| compound | space group | case | theory | a-axis lattice constant [Å] | b [Å] | unit-cell edge length c [Å] | volumetric mass density [g/cm^3] | average nearest-neighbour interatomic distance [Å] | shortest Sn nearest-neighbour distance [Å] |
|---|---|---|---|---|---|---|---|---|---|
| HfZr2SnS8 | C2/m | -3% biaxial strain in the (001) plane | PBE | 12.38 | 7.187 | 7.414 | 4.449 | 2.554 | 2.600 |